Simulation summary

We ran r2SCAN on ScRuSn (Cmcm) and found that its electric field gradient (EFG) V_zz at scandium nuclei is 1.07 ×10²¹ V/m², its η of the EFG at Sc is 0.47, its magnitude of the Sc quadrupole coupling constant is 5.71 MHz, its highest Sc NQR frequency is 1.20 MHz, its electric field gradient (EFG) V_zz at ruthenium nuclei is 2.37 ×10²¹ V/m² and its η of the EFG at Ru is 0.23.
We ran r2SCAN+rVV10 on AlPSe₄ (I222, #23) and found that its electric field gradient (EFG) V_zz at aluminum nuclei is -0.67 ×10²¹ V/m², its η of the EFG at Al is 0.40, its magnitude of the Al quadrupole coupling constant is 2.38 MHz, its highest Al NQR frequency is 0.693 MHz, its electric field gradient (EFG) V_zz at phosphorus nuclei is 0.58 ×10²¹ V/m² and its η of the EFG at P is 0.14.
We ran r2SCAN+rVV10 on Bi₂MgCaK₂ (P-4m2, #115) and found that its electric field gradient (EFG) V_zz at potassium nuclei is -0.37 ×10²¹ V/m², its η of the EFG at K is 0.27, its magnitude of the K quadrupole coupling constant is 0.546 MHz, its highest K NQR frequency is 0.276 MHz, its electric field gradient (EFG) V_zz at calcium nuclei is 0.39 ×10²¹ V/m² and its η of the EFG at Ca is 0.00.
When Zn₆IrZr₂ (P-3m1, #164) is calculated with r2SCAN, the electric field gradient (EFG) V_zz at zirconium nuclei is 6.31 ×10²¹ V/m², the η of the EFG at Zr is 0.00, the magnitude of the Zr quadrupole coupling constant is 26.8 MHz, the highest Zr NQR frequency is 8.05 MHz, the electric field gradient (EFG) V_zz at zinc nuclei is -2.94 ×10²¹ V/m² and the η of the EFG at Zn is 0.16.
We ran r2SCAN on Ba4Nb2TcO12 (R3m) and found that its electric field gradient (EFG) V_zz at technetium nuclei is -11.9 ×10²¹ V/m², its η of the EFG at Tc is 0.00, its magnitude of the Tc quadrupole coupling constant is 37.0 MHz and its highest Tc NQR frequency is 6.17 MHz.
When Ca3MgGa (Pm-3m) is calculated with r2SCAN, the electric field gradient (EFG) V_zz at magnesium nuclei is -1.13 ×10²¹ V/m², the η of the EFG at Mg is 0.00, the magnitude of the Mg quadrupole coupling constant is 5.45 MHz, the highest Mg NQR frequency is 1.64 MHz, the electric field gradient (EFG) V_zz at gallium nuclei is -8.69 ×10²¹ V/m² and the η of the EFG at Ga is 0.00.
We ran r2SCAN on Ru₂Ba₂Ge₂N (C2/m, #12) and found that its electric field gradient (EFG) V_zz at nitrogen nuclei is -2.80 ×10²¹ V/m², its η of the EFG at N is 0.48, its magnitude of the N quadrupole coupling constant is 1.38 MHz and its highest N NQR frequency is 1.20 MHz.
When AgTbTe₂ (P-42₁m, #113) is calculated with r2SCAN+rVV10, the electric field gradient (EFG) V_zz at silver nuclei is 4.31 ×10²¹ V/m², the η of the EFG at Ag is 0.00, the electric field gradient (EFG) V_zz at tellurium nuclei is 13.3 ×10²¹ V/m² and the η of the EFG at Te is 0.88.
We ran r2SCAN on Sr2Au4In5 (Immm) and found that its electric field gradient (EFG) V_zz at strontium nuclei is 6.02 ×10²¹ V/m², its η of the EFG at Sr is 0.40, its magnitude of the Sr quadrupole coupling constant is 44.4 MHz and its highest Sr NQR frequency is 7.30 MHz.
We ran r2SCAN+U on Cd₂CuAgF₈ (P-1, #2) and found that its electric field gradient (EFG) V_zz at silver nuclei is -15.2 ×10²¹ V/m², its η of the EFG at Ag is 0.37, its electric field gradient (EFG) V_zz at copper nuclei is -17.8 ×10²¹ V/m², its η of the EFG at Cu is 0.15, its magnitude of the Cu quadrupole coupling constant is 94.5 MHz and its highest Cu NQR frequency is 47.4 MHz.
When AlCuY (Pnma, #62) is calculated with r2SCAN, the electric field gradient (EFG) V_zz at yttrium nuclei is 4.92 ×10²¹ V/m², the η of the EFG at Y is 0.66, the electric field gradient (EFG) V_zz at copper nuclei is 1.76 ×10²¹ V/m², the η of the EFG at Cu is 1, the magnitude of the Cu quadrupole coupling constant is 9.39 MHz and the highest Cu NQR frequency is 5.41 MHz.
We ran r2SCAN+rVV10 on KBiPo2 (R-3m) and found that its electric field gradient (EFG) V_zz at potassium nuclei is -0.78 ×10²¹ V/m², its η of the EFG at K is 0.00, its magnitude of the K quadrupole coupling constant is 1.14 MHz, its highest K NQR frequency is 0.570 MHz, its electric field gradient (EFG) V_zz at bismuth nuclei is 0.67 ×10²¹ V/m² and its η of the EFG at Bi is 0.00.
We ran r2SCAN on La2AgIrO6 (R-3) and found that its electric field gradient (EFG) V_zz at oxygen nuclei is 7.91 ×10²¹ V/m², its η of the EFG at O is 0.32, its magnitude of the O quadrupole coupling constant is 4.90 MHz and its highest O NQR frequency is 1.44 MHz.
When InZn₂Ca₃ (Cmmm, #65) is calculated with r2SCAN, the electric field gradient (EFG) V_zz at zinc nuclei is -0.95 ×10²¹ V/m², the η of the EFG at Zn is 0.04, the magnitude of the Zn quadrupole coupling constant is 2.79 MHz, the highest Zn NQR frequency is 0.837 MHz, the electric field gradient (EFG) V_zz at indium nuclei is 3.71 ×10²¹ V/m² and the η of the EFG at In is 0.18.
When BiInBa (Pnma, #62) is calculated with r2SCAN+rVV10, the electric field gradient (EFG) V_zz at barium nuclei is -2.26 ×10²¹ V/m², the η of the EFG at Ba is 0.36, the magnitude of the Ba quadrupole coupling constant is 12.9 MHz, the highest Ba NQR frequency is 6.57 MHz, the electric field gradient (EFG) V_zz at indium nuclei is -6.20 ×10²¹ V/m² and the η of the EFG at In is 0.06.
We ran r2SCAN on AgSc₃O (I4/mcm, #140) and found that its electric field gradient (EFG) V_zz at silver nuclei is 0.01 ×10²¹ V/m², its electric field gradient (EFG) V_zz at oxygen nuclei is 0.35 ×10²¹ V/m², its η of the EFG at O is 0.00, its magnitude of the O quadrupole coupling constant is 0.218 MHz and its highest O NQR frequency is 0.065 MHz.
We ran r2SCAN on NiMg₄ (Ibam, #72) and found that its electric field gradient (EFG) V_zz at nickel nuclei is -4.71 ×10²¹ V/m², its η of the EFG at Ni is 0.25, its magnitude of the Ni quadrupole coupling constant is 18.5 MHz and its highest Ni NQR frequency is 9.32 MHz.
When IrRh₆Ni (P4/mmm, #123) is calculated with r2SCAN, the electric field gradient (EFG) V_zz at nickel nuclei is -1.59 ×10²¹ V/m², the η of the EFG at Ni is 0.00, the magnitude of the Ni quadrupole coupling constant is 6.24 MHz and the highest Ni NQR frequency is 3.12 MHz.
When Ga₂Zn₉La₃ (Immm, #71) is calculated with r2SCAN, the electric field gradient (EFG) V_zz at gallium nuclei is 5.01 ×10²¹ V/m², the η of the EFG at Ga is 0.23, the magnitude of the Ga quadrupole coupling constant is 20.7 MHz and the highest Ga NQR frequency is 10.5 MHz.
We ran r2SCAN+U on FrUI6 (C2) and found that its electric field gradient (EFG) V_zz at francium nuclei is 6.45 ×10²¹ V/m² and its η of the EFG at Fr is 0.09.
When Sn₃Mn₂O₈ (C2/m, #12) is calculated with r2SCAN+U, the electric field gradient (EFG) V_zz at manganese nuclei is 2.35 ×10²¹ V/m², the η of the EFG at Mn is 0.00, the magnitude of the Mn quadrupole coupling constant is 18.8 MHz and the highest Mn NQR frequency is 5.63 MHz.
We ran r2SCAN+rVV10 on Tl2BeCl4 (P21/m) and found that its electric field gradient (EFG) V_zz at beryllium nuclei is 0.063 ×10²¹ V/m², its η of the EFG at Be is 0.06, its magnitude of the Be quadrupole coupling constant is 0.080 MHz and its highest Be NQR frequency is 0.040 MHz.
When Na₂TlCO₇P (P2₁/m, #11) is calculated with r2SCAN, the electric field gradient (EFG) V_zz at sodium nuclei is 0.84 ×10²¹ V/m², the η of the EFG at Na is 0.78, the magnitude of the Na quadrupole coupling constant is 2.12 MHz, the highest Na NQR frequency is 1.16 MHz, the electric field gradient (EFG) V_zz at thallium nuclei is 7.88 ×10²¹ V/m² and the η of the EFG at Tl is 0.81.
We ran r2SCAN+rVV10 on CeCa₂Br₆ (C2/m, #12) and found that its electric field gradient (EFG) V_zz at calcium nuclei is 0.39 ×10²¹ V/m², its η of the EFG at Ca is 0.99, its magnitude of the Ca quadrupole coupling constant is 0.386 MHz and its highest Ca NQR frequency is 0.074 MHz.
When Sc2Mg2Ir4B (I4/mmm) is calculated with r2SCAN, the electric field gradient (EFG) V_zz at scandium nuclei is -3.45 ×10²¹ V/m², the η of the EFG at Sc is 0.00, the magnitude of the Sc quadrupole coupling constant is 18.4 MHz, the highest Sc NQR frequency is 3.94 MHz, the electric field gradient (EFG) V_zz at magnesium nuclei is -0.10 ×10²¹ V/m² and the η of the EFG at Mg is 0.00.
We ran r2SCAN on Zn₂CdK₂O₄ (C2/m, #12) and found that its electric field gradient (EFG) V_zz at potassium nuclei is 1.22 ×10²¹ V/m², its η of the EFG at K is 0.60, its magnitude of the K quadrupole coupling constant is 1.78 MHz, its highest K NQR frequency is 0.944 MHz, its electric field gradient (EFG) V_zz at cadmium nuclei is 24.4 ×10²¹ V/m² and its η of the EFG at Cd is 0.18.
We ran r2SCAN on W₂Ce₃N₆ (I4/mmm, #139) and found that its electric field gradient (EFG) V_zz at tungsten nuclei is 36.1 ×10²¹ V/m² and its η of the EFG at W is 0.00.
When CeLa₂Si₂ (P4/mbm, #127) is calculated with r2SCAN, the electric field gradient (EFG) V_zz at lanthanum nuclei is 15.1 ×10²¹ V/m², the η of the EFG at La is 0.15, the magnitude of the La quadrupole coupling constant is 75.3 MHz, the highest La NQR frequency is 16.1 MHz, the electric field gradient (EFG) V_zz at silicon nuclei is 2.34 ×10²¹ V/m² and the η of the EFG at Si is 0.32.
When Na2Li2SeS (P4mm) is calculated with r2SCAN, the electric field gradient (EFG) V_zz at lithium nuclei is 0.036 ×10²¹ V/m², the η of the EFG at Li is 0.73, the magnitude of the Li quadrupole coupling constant is 0.035 MHz, the highest Li NQR frequency is 0.019 MHz, the electric field gradient (EFG) V_zz at selenium nuclei is 3.85 ×10²¹ V/m² and the η of the EFG at Se is 0.00.
We ran r2SCAN+rVV10 on Ge₂Te₂S (Cmc2₁, #36) and found that its electric field gradient (EFG) V_zz at sulfur nuclei is -5.13 ×10²¹ V/m², its η of the EFG at S is 0.55, its magnitude of the S quadrupole coupling constant is 8.61 MHz and its highest S NQR frequency is 4.51 MHz.
When LiI (P6₃/mmc, #194) is calculated with r2SCAN+rVV10, the electric field gradient (EFG) V_zz at lithium nuclei is 0.00 ×10²¹ V/m², the electric field gradient (EFG) V_zz at iodine nuclei is 0.29 ×10²¹ V/m², the η of the EFG at I is 0.00, the magnitude of the I quadrupole coupling constant is 4.75 MHz and the highest I NQR frequency is 1.43 MHz.
When InMnTa₆ (Pm-3, #200) is calculated with r2SCAN, the electric field gradient (EFG) V_zz at tantalum nuclei is -16.3 ×10²¹ V/m², the η of the EFG at Ta is 0.64, the magnitude of the Ta quadrupole coupling constant is 1253 MHz, the highest Ta NQR frequency is 257 MHz, the electric field gradient (EFG) V_zz at manganese nuclei is 0.00 ×10²¹ V/m² and the electric field gradient (EFG) V_zz at indium nuclei is 0.00 ×10²¹ V/m².